DFT results

[r²SCAN ΔSCF on r²SCAN+rVV10 geometries] bare monoclinic ZrO2(-111), Cl atom (bonded to Si, and to Zr of the surface; Cl-Si 2.15 Å, Cl-surface Zr 2.81 Å) of intact adsorbed SiHCl3, coverage 0.75 per nm² (remark: its lab check passed, but had no case like this; at best metastable, as a reacted form is lower): Cl 2p3/2 core-level binding energy (CLBE, from the surface's pre-adsorption vacuum level, aligned to one measured peak) = 204.97 eV